Calculated properties

We ran ωB97M-V//r2SCAN+rVV10 on Ta(NtBu)(NEt2)3 adsorbed on Si(110), with one H on each top Si atom (coverage 0.60 per nm², intact) (remark: not checked against measurements) and found that its binding energy to the surface (negative if bound) is -0.99 eV.
When aniline adsorbed on GaAs(100)-(2×2), ending in As-S pairs (coverage 0.78 per nm², intact) is calculated with RPBE-D3//r2SCAN+rVV10 (remark: not checked against measurements), the binding energy to the surface (negative if bound) is -0.59 eV.
We ran rev-vdW-DF2 on Ir(CH2CHCH2)(CO)3 on Ir(211) with 2.2 preadsorbed CH2CHCH2 per nm² (1.82 nm² cell) (remark: this method missed its lab check on clean surfaces; it may split as it lands) and found that its ΔE_ads (negative for stable adsorption) is -3.41 eV.
We ran r2SCAN+rVV10 on HBr adsorbed on bare 4H-SiC(11-20) (coverage 0.93 per nm², intact) (remark: this method missed its lab check; at best metastable, as a reacted form is lower in r2SCAN+rVV10) and found that its binding energy to the surface (negative if bound) is -0.61 eV.